We ran r2SCAN-D4/SMD//B3LYP-D4 on the aqueous cleavage of the Ti-N bond of Ti(NH2)3-NHTi(NH2)3 (a cluster model of a nitrogen-rich nitride of Ti) by HF2⁻ (3 additional explicit H₂O, etchant at 1 mol L⁻¹, path starting with binding of the new group at the metal center) (remark: this method missed its lab check; includes the metal's uptake of water; the metal may hold too few waters; forms with a further bridge, which can be much lower, were left out) and found that its G_rel of the reactant complex (RC) at 25 °C, with the infinitely separated reactants set to zero is -340.0 kJ/mol, its G_rel of the 1st TS (forming Ti–F bond, 25 °C, zero at separated reactants) is -321.7 kJ/mol, its ΔG(separated reactants → intermediate) at 25 °C, with the bond still intact and a new ligand other than water on the metal is -363.3 kJ/mol, its ΔG(isolated reactants → transition state 2) for cleavage of the Ti–N bond at 25 °C is -333.7 kJ/mol and its G_rel of the product complex (25 °C, reference: infinitely separated reactants) is -399.5 kJ/mol.
We ran ωB97X-D3(BJ) on gaseous iPr-fmd (name: the neutral radical of the N,N'-diisopropylformamidinato ligand) and found that its lowest sum of Hirshfeld atomic charges over one CH3 group is 0.01 e, its maximum Hirshfeld partial charge among the CH3 groups is 0.02 e, its lowest sum of Hirshfeld atomic charges over one CH group is 0.04 e, its maximum Hirshfeld partial charge among the CH groups is 0.11 e, its Hirshfeld (stockholder) charge of each N atom is -0.14 e and its lowest net spin N_α − N_β on one CH3 group (Hirshfeld partitioning) is 0.01.
When a Sc interstitial in Si (charge 0, spin 3/2, about Td symmetry, nucleus: Sc with 10 Si at 2.50 to 2.79 Å, part of the defect and with the most spin) is calculated with HSE06 (remark: transition-metal guests' couplings missed their lab check; the ground state is unsure; sensitive to the k-mesh; the orbital term is left out, and may be large), the ⁴⁵Sc hyperfine tensor eigenvalue closest to zero is -13.0 MHz, the principal ⁴⁵Sc hyperfine coupling constant (second largest in magnitude) is -13.0 MHz, the principal ⁴⁵Sc hyperfine coupling constant (largest in magnitude) is -13.0 MHz and the core-polarization contribution to the ⁴⁵Sc isotropic hyperfine coupling constant is -29.0 MHz.
When the nitrogen-on-oxygen substitutional defect in In2O3 (amorphous) (on a fourfold-coordinated O site with In neighbors at 2.09, 2.14, 2.21 and 2.27 Å in the defect-free host) is calculated with HSE06 (relaxed in HSE06) (remark: a learned potential made the glass; not checked against measurements, and a related check on crystals missed; one site in one model), the O-vacancy filling reaction energy vs. ½N2 (q_empty = 0, q_filled = -1, E_F at CBM, favorable below zero) is 1.21 eV and the O-vacancy filling reaction energy vs. ½N2 (q_empty = +2, q_filled = -1, E_F at CBM, favorable below zero) is 1.74 eV.